Calculated properties

amorphous InGaZnO_x (In/Ga/Zn molar ratio 1/1/2), O atom (bonded to 2 In, 1 Ga and 1 Zn at 1.96 to 2.18 Å), quenched sample no. 7, free of defects by r²SCAN (remark: such values missed their lab check; a learned potential made the glass) => quadrupole coupling C_Q of ¹⁷O 3.22 MHz, field-gradient asymmetry η 0.12
amorphous ternary oxide containing indium and gallium in a mole ratio of 1 to 2, O atom (bonded to 1 In and 2 Ga; 3.17 Å from the defect) at interstitial H (charge -1; as a hydroxyl; nearest metals Ga at 2.5 Å, Ga at 2.6 Å, In at 2.9 Å, In at 3.1 Å and Ga at 3.3 Å) by LAK on r2SCAN geometries (remark: such values missed their lab check; a learned potential made the glass; it may ionize in a larger cell; metals trap two of the electrons, and in HSE06 such forms are almost never as stable as charge +1) => quadrupole coupling C_Q of ¹⁷O 5.32 MHz
amorphous ternary oxide containing gallium and zinc in a mole ratio of 2 to 1, O atom (bonded to 3 Ga; 3.73 Å from the defect) at interstitial H (charge -1; as a hydroxyl; nearest metals Ga at 2.5 Å, Ga at 2.5 Å, Ga at 2.6 Å, Ga at 3.0 Å and Ga at 3.1 Å) by LAK on r2SCAN geometries (remark: such values missed their lab check; a learned potential made the glass; metals trap two of the electrons; includes a lasting rearrangement of the glass) => quadrupole coupling C_Q of ¹⁷O 4.95 MHz
amorphous In-Ga oxide (In:Ga = 1:1), O atom (bonded to 2 In and 1 Ga; 1.80 Å from the defect) at interstitial H (charge +1; as a hydroxyl; nearest metals In at 2.7 Å, In at 2.7 Å, In at 2.8 Å, Ga at 3.0 Å and Ga at 3.4 Å) by LAK on r2SCAN geometries (remark: such values missed their lab check; a learned potential made the glass) => quadrupole coupling C_Q of ¹⁷O 2.94 MHz
amorphous ternary oxide containing indium and zinc in a mole ratio of 1 to 5, O atom (bonded to 2 In and 2 Zn at 1.98 to 2.23 Å), quenched sample no. 3, free of defects by r²SCAN (remark: such values missed their lab check; a learned potential made the glass) => quadrupole coupling C_Q of ¹⁷O 2.43 MHz, field-gradient asymmetry η 0.58
amorphous In-Ga-Zn oxide (In:Ga:Zn = 1:1:4), O atom (bonded to 3 Zn; to 1 In and 3 Zn without the defect; 2.67 Å from the defect) at interstitial H (charge -1; as a hydroxyl; nearest metals Zn at 2.5 Å, Zn at 2.5 Å, In at 2.7 Å, Zn at 2.7 Å and Zn at 2.8 Å) by LAK on r2SCAN geometries (remark: such values missed their lab check; a learned potential made the glass; metals trap two of the electrons, and in HSE06 such forms are almost never as stable as charge +1; includes a lasting rearrangement of the glass) => quadrupole coupling C_Q of ¹⁷O 2.86 MHz
amorphous ternary oxide containing gallium and zinc in a mole ratio of 5 to 1, O atom (bonded to 3 Ga; 3.11 Å from the defect) at interstitial H (charge -1; as a hydroxyl; nearest metals Ga at 2.4 Å, Ga at 2.6 Å, Ga at 2.7 Å, Zn at 3.0 Å and Ga at 3.2 Å) by LAK on r2SCAN geometries (remark: such values missed their lab check; a learned potential made the glass; metals trap two of the electrons) => quadrupole coupling C_Q of ¹⁷O 4.52 MHz
amorphous In-Ga-Zn oxide (In:Ga:Zn = 1:3:6), O atom (bonded to 1 Ga and 3 Zn; 2.96 Å from the defect) at interstitial H (charge -1; as H on metal; nearest metals Zn at 1.6 Å, In at 2.2 Å, Zn at 2.6 Å, Ga at 2.7 Å and Ga at 3.1 Å) by r²SCAN (remark: such values missed their lab check; a learned potential made the glass; usually not the lowest form at this charge; includes a lasting rearrangement of the glass) => quadrupole coupling C_Q of ¹⁷O 3.04 MHz, field-gradient asymmetry η 0.78
amorphous In-Zn oxide (In:Zn = 1:3), O atom (bonded to 1 In and 3 Zn; 3.88 Å from the defect) at interstitial H (charge -1; as H on metal; nearest metals Zn at 1.6 Å, In at 1.9 Å, Zn at 2.4 Å, Zn at 3.1 Å and Zn at 3.4 Å) by LAK on r2SCAN geometries (remark: such values missed their lab check; a learned potential made the glass; usually not the lowest form at this charge) => quadrupole coupling C_Q of ¹⁷O -2.44 MHz
amorphous In-Ga-Zn oxide (In:Ga:Zn = 2:1:2), O atom (bonded to 1 In and 3 Zn; 3.81 Å from the defect) at two interstitial H from a split H2 (charge 0; as one H on metal and a hydroxyl; the metals nearest to either H are In at 1.9 Å, Zn at 2.4 Å, Zn at 2.4 Å, Zn at 2.5 Å and Zn at 2.5 Å) by LAK on r2SCAN geometries (remark: such values missed their lab check; a learned potential made the glass) => quadrupole coupling C_Q of ¹⁷O 1.11 MHz
amorphous In-Zn oxide (In:Zn = 2:1), O atom (bonded to 3 In and 1 Zn; 2.58 Å from the defect) at an O vacancy holding one H (charge -1; as H on metal; the missing O was bonded to 3 In; nearest metals In at 1.9 Å, In at 2.0 Å, In at 2.7 Å, Zn at 3.0 Å and Zn at 3.1 Å) by HSE06 on r2SCAN geometries (remark: such values missed their lab check; a learned potential made the glass; it may ionize in a larger cell; metals trap two of the electrons, and in HSE06 such forms are almost never as stable as charge +1) => quadrupole coupling C_Q of ¹⁷O 2.52 MHz
InGaZnO4 in the amorphous state, O atom (bonded to 2 In and 2 Zn; 3.85 Å from the defect) at an O vacancy holding one H (charge -1; as H on metal; the missing O was bonded to 1 In, 1 Ga and 1 Zn; nearest metals Zn at 1.7 Å, In at 1.9 Å, Ga at 2.3 Å, Ga at 2.6 Å and Ga at 3.1 Å) by r²SCAN (remark: such values missed their lab check; a learned potential made the glass; it may ionize in a larger cell; metals trap two of the electrons, and in HSE06 such forms are almost never as stable as charge +1) => quadrupole coupling C_Q of ¹⁷O -1.71 MHz, field-gradient asymmetry η 0.66
amorphous ternary oxide containing indium and gallium in a mole ratio of 3 to 1, O atom (bonded to 1 In and 2 Ga at 1.82 to 2.29 Å), quenched sample no. 5, free of defects by r²SCAN (remark: such values missed their lab check; a learned potential made the glass) => quadrupole coupling C_Q of ¹⁷O 4.32 MHz, field-gradient asymmetry η 0.70
amorphous ternary oxide containing indium and zinc in a mole ratio of 5 to 1, O atom (bonded to 3 In and 1 Zn; 2.25 Å from the defect) at an O vacancy holding two H (charge 0; as two H on metals; the missing O was bonded to 2 In and 1 Zn; nearest metals Zn at 1.9 Å, In at 2.2 Å, In at 2.4 Å, Zn at 3.2 Å and In at 3.4 Å) by HSE06 on r2SCAN geometries (remark: such values missed their lab check; a learned potential made the glass; the structure isn't a minimum in HSE06) => quadrupole coupling C_Q of ¹⁷O 4.70 MHz
amorphous ternary oxide containing indium and zinc in a mole ratio of 1 to 2, O atom (bonded to 2 In and 2 Zn; 2.74 Å from the defect) at an O vacancy holding two H (charge +2; as one H on metal and a hydroxyl; the missing O was bonded to 2 In and 2 Zn; nearest metals In at 2.1 Å, Zn at 2.1 Å, Zn at 2.4 Å, In at 2.8 Å and Zn at 3.0 Å) by HSE06 on r2SCAN geometries (remark: such values missed their lab check; a learned potential made the glass; the sign means little, as η is near 1) => quadrupole coupling C_Q of ¹⁷O 1.88 MHz
amorphous InGaZnO_x (In/Ga/Zn molar ratio 2/3/1), O atom (bonded to 3 In and 1 Zn; 3.21 Å from the defect) at an O vacancy with one H 4.2 Å away (charge -1; as H on metal; the missing O was bonded to 2 In and 2 Ga; the metals nearest to the vacant site are In at 1.6 Å, Zn at 1.8 Å, Ga at 1.9 Å, Ga at 3.1 Å and Ga at 3.6 Å) by LAK on r2SCAN geometries (remark: such values missed their lab check; a learned potential made the glass; it may ionize in a larger cell; metals trap two of the electrons, and in HSE06 such forms are almost never as stable as charge +1) => quadrupole coupling C_Q of ¹⁷O -1.46 MHz
amorphous InGaZnO_x (In/Ga/Zn molar ratio 5/1/6), O atom (bonded to 3 In and 1 Zn; 3.26 Å from the defect) at interstitial H (charge -1; as a hydroxyl; nearest metals Zn at 2.4 Å, Zn at 2.4 Å, Zn at 2.4 Å, Ga at 2.6 Å and In at 2.7 Å) by LAK on r2SCAN geometries (remark: such values missed their lab check; a learned potential made the glass; it may ionize in a larger cell; metals trap two of the electrons, and in HSE06 such forms are almost never as stable as charge +1; includes a lasting rearrangement of the glass) => quadrupole coupling C_Q of ¹⁷O 2.84 MHz
amorphous In-Zn oxide (In:Zn = 1:1), O atom (bonded to 3 In and 1 Zn; 2.87 Å from the defect) at an O vacancy (charge 0; the missing O was bonded to 2 In and 2 Zn; nearest metals In at 1.7 Å, In at 2.0 Å, Zn at 2.1 Å, Zn at 2.5 Å and In at 3.6 Å) by HSE06 on r2SCAN geometries (remark: such values missed their lab check; a learned potential made the glass; the sign means little, as η is near 1) => quadrupole coupling C_Q of ¹⁷O -1.76 MHz
amorphous In-Ga-Zn oxide (In:Ga:Zn = 10:1:1), O atom (bonded to 4 In; 3.90 Å from the defect) at interstitial H (charge -1; as a hydroxyl; nearest metals In at 2.4 Å, In at 2.5 Å, In at 2.7 Å, In at 2.9 Å and Ga at 3.2 Å) by HSE06 on r2SCAN geometries (remark: such values missed their lab check; a learned potential made the glass; it may ionize in a larger cell; metals trap two of the electrons, and in HSE06 such forms are almost never as stable as charge +1; includes a lasting rearrangement of the glass) => quadrupole coupling C_Q of ¹⁷O -2.27 MHz
amorphous In-Ga oxide (In:Ga = 2:1), O atom (bonded to 1 In and 2 Ga at 1.98 to 2.05 Å), defect-free, quenched sample 8 by r²SCAN (remark: such values missed their lab check; a learned potential made the glass) => quadrupole coupling C_Q of ¹⁷O 5.24 MHz, field-gradient asymmetry η 0.51
amorphous ternary oxide containing gallium and zinc in a mole ratio of 1 to 1, O atom (bonded to 2 Ga and 2 Zn; 3.12 Å from the defect) at an O vacancy holding two H (charge 0; as two H on metals; the missing O was bonded to 1 Ga and 2 Zn; nearest metals Ga at 1.8 Å, Zn at 2.0 Å, Zn at 2.1 Å, Zn at 2.8 Å and Zn at 3.7 Å) by HSE06 on r2SCAN geometries (remark: such values missed their lab check; a learned potential made the glass) => quadrupole coupling C_Q of ¹⁷O -2.52 MHz
amorphous In-Ga-Zn oxide (In:Ga:Zn = 1:2:1), O atom (bonded to 1 In, 1 Ga and 1 Zn; 3.92 Å from the defect) at an O vacancy holding two H (charge 0; as two H on metals; the missing O was bonded to 2 In, 1 Ga and 1 Zn; nearest metals Zn at 2.1 Å, In at 2.2 Å, Ga at 2.3 Å, In at 2.4 Å and In at 3.3 Å) by LAK on r2SCAN geometries (remark: such values missed their lab check; a learned potential made the glass) => quadrupole coupling C_Q of ¹⁷O 3.34 MHz
amorphous InGaZnO_x (In/Ga/Zn molar ratio 2/1/3), O atom (bonded to 1 In and 3 Zn; 3.36 Å from the defect) at an O vacancy (charge +2; the missing O was bonded to 3 In and 1 Zn; nearest metals In at 2.3 Å, In at 2.3 Å, In at 2.4 Å, Zn at 2.8 Å and Zn at 3.3 Å) by HSE06 on r2SCAN geometries (remark: such values missed their lab check; a learned potential made the glass) => quadrupole coupling C_Q of ¹⁷O -1.76 MHz
Ga2O3 in the amorphous state, O atom (bonded to 3 Ga at 1.79 to 1.94 Å), quenched sample no. 8, free of defects by r²SCAN (remark: such values missed their lab check; a learned potential made the glass) => quadrupole coupling C_Q of ¹⁷O 4.77 MHz, field-gradient asymmetry η 0.35